formula & symmetry & system & method & result \\
\hline
Hf3Ge & Pm-3n & - & PET-OMat-S (machine-learned potential) & volume per atom 20.1 Å³/atom \\
Al$_3$NO$_3$ & R$\bar{3}$m & +1% uniaxial deformation along [0001] & GGA-PBEsol & static dielectric constant 10.6 \\